Calculated properties

Crystal	Space group	Case	Theory	Remark	Result
SnPdSe<sub>3</sub>	C2/m	neutral palladium monovacancy, 30-atom cell	r2SCAN+rVV10	-	net spin magnetization integrated over the cell 2 μB; largest local magnetic moment (spin contribution) 0.286 μB
scandium sesquiselenide (Sc<sub>2</sub>Se<sub>3</sub>)	P-3m1	-	SCAN+rVV10	-	conduction-band effective mass 0.61 m_e
V2W	-	(10-10) film, about 11 Å thick ({211} on the underlying cubic axes), with Nb for the outermost V	PBEsol+DMFT	-	largest local d moment surviving at long times in the paramagnet 0.228 μB; maximum instantaneous local moment of a d shell 1.852 μB; effective mass enhancement 1.173
CuZr<sub>2</sub>As<sub>4</sub>	P-4m2	-	r²SCAN	-	electronic density of states near the Fermi level (within about 0.4 eV) 0.235 states/eV per atom
Ba2MgAu3Zn4	P-4m2	neutral Au vacancy (4-fold site), 30-atom cell	LDA	-	electronic density of states near the Fermi level (within about 0.4 eV) 0.535 states/eV per atom
SnGaZr<sub>4</sub>N<sub>2</sub>	P-6m2	neutral zirconium-on-gallium antisite defect, 32-atom cell, from the pure elements	PBEsol	doubtful	ΔE<sub>f</sub> 1.56 eV
PtNiO<sub>3</sub>	R-3	-	SOGGA11	not the ground state	largest local magnetic moment (spin contribution) 1.511 μB
GaNiCoTi	F-43m	tungsten-on-titanium substitution, 1 in 8	PBEsol	doubtful: two programs disagree under PBEsol	net spin magnetization integrated over the cell 2.129 μB